DFT results

barium strontium scandium oxide (BaSr₂Sc₂O₆) (I4/mmm), Bi_Sr defect, on 1 of 6 sublattice sites | PBEsol | substitution energy: 5.01 eV
rutile VO₂ (P4₂/mnm), (110) facet, 12.8 Å thin film | LDA | magnetic moment: 0.33 μB/atom